First-principles data

r2SCAN predicts that orthorhombic BaMg₁₀Zn₂ [Fmmm, orthorhombic] has a mean atoms-in-molecules (AIM) basin volume for Ba of 30.2 Å³, a mean atoms-in-molecules (AIM) basin volume for Mg of 16.5 Å³ and a mean atoms-in-molecules (AIM) basin volume for Zn of 40.6 Å³.
r2SCAN+rVV10 predicts that orthorhombic BaLaNiTe₃ [Cmcm, orthorhombic] has a largest on-site spin moment (sphere-integrated) of 0.85 μ_B.
r2SCAN+rVV10 gives Ba2Ag3InSb4 [P-4m2] a Ba 5d PDOS at EF (states/eV/Ba atom) of 0.13, an Ag 4d PDOS at EF (states/eV/Ag atom) of 0.035, an In 5s PDOS at EF (states/eV/In atom) of 0.23, an In 5p PDOS at EF (states/eV/In atom) of 0.18, a Sb 5s PDOS at EF (states/eV/Sb atom) of 0.039 and a Sb 5p PDOS at EF (states/eV/Sb atom) of 0.27.
r2SCAN predicts that orthorhombic SrNi₂B₂ [Cmcm, orthorhombic] has a Sr 4d PDOS at EF (states/eV/Sr atom) of 0.30, a Ni 3d PDOS at EF (states/eV/Ni atom) of 0.42 and a B 2p PDOS at EF (states/eV/B atom) of 0.22.
r2SCAN+U shifted to the HSE06 gap gives rhombohedral Mn₂FeNbO₆ [R3, rhombohedral] a photon energy at which the direct absorption coefficient reaches 1 μm⁻¹ of 2.80 eV, a calculated onset–gap separation (E_onset − E_gap) of 0.04 eV, a photon energy at which the direct absorption coefficient reaches 10 μm⁻¹ of 2.81 eV, an α at 589 nm (direct transitions only) of 0.00 per μm and a theoretical maximum power conversion efficiency of a 0.5 μm thick solar cell from direct absorption of 7.0 %.
r2SCAN+rVV10 predicts that orthorhombic MgSn₂Sb₂ [Cmc2₁, orthorhombic] has an average net Bader charge per Mg atom of 1.52 e, an average net Bader charge per Sn atom of 0.27 e and an average net Bader charge per Sb atom of -1.03 e.
r2SCAN gives PdTi4S8 [R-3m] a λ at the reflectance dip of 630 nm and a dip reflectivity R_dip of 34 %.
r2SCAN predicts that rhombohedral Ba₃NdIrO₆ [R3̄c, rhombohedral] (remark: 4f levels left out) has a convex hull distance ΔE_hull of 0.0 meV/atom, a density of 7.66 g/cm3 and a ΔHf (incl. SOC) of -2.633 eV per atom.
r2SCAN predicts that tetragonal Mg₄IrPd₃ [P4/mmm, tetragonal] has a real part of the dielectric function at 633 nm of -11 and an imaginary part of the dielectric constant at a wavelength of 633 nm of 16.
r2SCAN+U gives monoclinic ZnVO(SeO₃)₂ [P2₁/c, monoclinic] a V NQCC (absolute value) of 6.91 MHz and a V NQR frequency ν_NQR (highest line) of 1.45 MHz.
r2SCAN gives Zr4MnGa3 [Pmm2] a largest on-site spin moment (sphere-integrated) of 3.31 μ_B.
r2SCAN gives CsRb3Mg2Sn2 [Pm] a Mg NQCC (absolute value) of 19.4 MHz and a Mg NQR frequency ν_NQR (highest line) of 5.82 MHz.
r2SCAN gives cubic CaMgAg₄ [F4̄3m, cubic] an ωp of 6.20 eV, a Fermi-surface rms average of vF of 8.12 ×10⁵ m/s and a ρλ of 11.3 ×10⁻¹⁶ Ω m².
r2SCAN predicts that Cu2CoSnSe4 [I-42m] has an electron DOS effective mass of 1.4 m_0, an effective density of states in the conduction band at 300 K of 4.4e+19 cm⁻³, an energy difference from the first conduction band to the next with the same spin of 0.42 eV, a hole effective mass of 0.72 m_0, a hole density-of-states effective mass of 0.88 m_0 and a 300 K effective density of valence-band states NV of 2.1e+19 cm⁻³.
r2SCAN predicts that Zr4CoAg [P4/mcc] has an ε2^inter(3 eV) of 14 and an ε2^inter(5 eV) of 8.2.
HSE06 predicts that Rb2TlVI6 [R-3] has a calculated direct band gap of 1.76 eV and a calculated band gap including spin-orbit coupling of 1.64 eV.
r2SCAN+rVV10 gives trigonal Sn₃P₂Se₆ [P3̄, trigonal] an E_form of -0.21 eV per atom.
HSE06 predicts that Ba4RhTi3O12 [P3m1] has a largest sphere-integrated Rh moment magnitude of 0.75 μ_B and a largest sphere-integrated O moment magnitude of 0.14 μ_B.
r2SCAN predicts that tetragonal Y₂RuIn [P4/mmm, tetragonal] has a real part of the dielectric function at 633 nm of 0.98 and an imaginary part of the dielectric constant at a wavelength of 633 nm of 18.
r2SCAN predicts that rhombohedral BiAlO₃ [R3̄c, rhombohedral] has a convex hull distance ΔE_hull of 83 meV/atom, a cohesion energy of 5.11 eV per atom, a density of 8.77 g/cm3 and a ΔHf (incl. SOC) of -2.132 eV per atom. When BiAlO3 (perovskite, R3c) is measured, the density is 8.201 g/cm³ (from unit-cell volume).
r2SCAN+U+rVV10 predicts that tetragonal Rb₃Mn₂Br₂Cl₅ [I4/mmm, tetragonal] has an effective mass of holes in the a–b plane of 5.9 m_0 and a hole effective mass along c of 2.4 m_0.
r2SCAN gives Li3Ag2Ge3 [Pn-3m] a real part of the dielectric function at 633 nm of -23 and an imaginary part of the dielectric constant at a wavelength of 633 nm of 21.
r2SCAN predicts that B4CO4 [I-4] has a cell volume per atom of 6.7 A^3/atom.
r2SCAN gives tetragonal Mg₄Ag₁₅Sn [P4/mmm, tetragonal] a ρλ product along the least favorable axis of 12.3 ×10⁻¹⁶ Ω m².